[DFT-LDA] wurtzite GaN with Mg on 16.7% of the cation sites and Hf on 16.7% of the cation sites, stress-free, one quasi-random Ga32Mg8Hf8N48 cell, uniform polarization reversal through the layered hexagonal structure (remark: not checked against measurements): ΔEsw (switching barrier) = 218.7 meV per formula unit, reaction energy of polarization switching, E_final − E_initial, without dopant rearrangement = -1.7 meV per formula unit, spontaneous polarisation along c, taken as half the switched charge = 122.7 μC/cm²
[DFT (PBEsol)] NiSi2 (Fm-3m), complex of one Ni atom on an Si site and one Si vacancy (remark: the same calculation in r2SCAN missed its lab check on diffusion in compounds; which defect holds an off-stoichiometry is unsure): effective E_f of the defect in stoichiometric material at 300 °C = 1.76 eV